Simulation summary

When Nb₃VS₈ (space group Pmm2, orthorhombic) is calculated with LDA (remark: doubtful: it includes the strain energy of another functional's geometry), the energy of formation is -1.14 eV/atom.
We ran PBE on Au₅Cl₄Br (space group I4/mmm, tetragonal) (remark: doubtful: it relaxed to a cell whose proportions differ from the given one's by over 8%) and found that its computed band gap is 0.00 eV.